formula & space group & system & theory & remark & result \\
\hline
In2O3 (amorphous) & - & O atom (bonded to 4 In at 2.07 to 2.21 Å), pristine, quenched model 6 & r2SCAN with semicore states & such values missed their lab check; a learned potential made the glass & nuclear quadrupole coupling constant C_Q of ¹⁷O 1.05 MHz \\
cubic GaSb & F-43m, #216 & under uniaxial compression along [100], all other stress components relaxed & r2SCAN & - & bond distance r_Ga–Sb (bond stretched most by the load, compressive strain 0%) 2.657 Å; bond distance r_Ga–Sb (bond stretched most by the load, compressive strain 0.8%) 2.654 Å; bond distance r_Ga–Sb (bond stretched most by the load, compressive strain 2%) 2.650 Å; bond distance r_Ga–Sb (bond stretched most by the load, compressive strain 4%) 2.645 Å; bond distance r_Ga–Sb (bond stretched most by the load, compressive strain 6%) 2.642 Å; bond distance r_Ga–Sb (bond stretched most by the load, compressive strain 8%) 2.638 Å \\
α-cristobalite SiO2(101) with 4.9 single silanols per nm² & - & band of the Si-O stretch of O bonded to Hf and Si (one mode per cell) at the reacting site after the step O-H* + Hf(MeCp)2Me(OMe) → O-Hf(MeCp)2Me* + MeOH, 1.6 nm² cell & rev-vdW-DF2 & such values missed their lab check in r2SCAN+rVV10; the product may have lower forms & ω_harm 997 cm⁻¹ \\
clean (110)-oriented GaAs surface & - & O atom (bonded to O, and to 2 Ga of the surface) of intact adsorbed O2, surface coverage 0.74 nm⁻² & HSE06 ΔSCF on r2SCAN+rVV10 geometries & its lab check passed, but had no case like this; a bond of the surface opens; less sure, as electrons probably drifted into a level that the hole pulls down & O 1s binding energy (referenced to the vacuum level of the adsorbate-free surface, calibrated to one measured line) 536.67 eV \\
HfO4Zr & Pc, #7 & N interstitial (N_i), M_tot = 1 μ_B at q = 0, M_tot = 0 μ_B at q = -1 & r2SCAN & such energies were too low in their lab check & vertical emission energy for radiative electron capture at charge state 0 1.01 eV; vertical absorption energy for exciting an electron from the defect at charge -1 to the conduction band 4.13 eV \\
2H-MoTe2 & P6_3/mmc, #194 & Sc incorporated on the Mo sublattice (Sc_Mo) & HSE06 & not checked against measurements & ZPL of the conduction-band-to-defect transition (initial charge state 0) 0.80 eV; relaxation energy for electron capture in charge state 0 0.03 eV; E_em (radiative e⁻ capture, initial charge 0) 0.77 eV; emission linewidth at 300 K for electron capture by the 0 charge state 0.10 eV \\
gaseous Al(NH2)Cl2 & - & - & ωB97X-D3(BJ) & - & dipole moment 2.36 D \\
interstitial O near the interface of Al2O3 on GaN(0001) & - & 3.2 Å into the GaN from interface 1, the Ga face, (0001), of GaN against Al2O3, bonded to 4 Ga at charge +2, bonded to 2 Ga + 1 N at charge 0 & TASK & one site in one model; a metastable level in HSE06; includes a wider rearrangement of the stack; the defect moves or rebonds away from this site; the same calculation in HSE06 missed its lab check & (+2/+1) charge transition level above the VBM of GaN 0.93 eV; (+1/0) charge transition level above the VBM of GaN 0.61 eV \\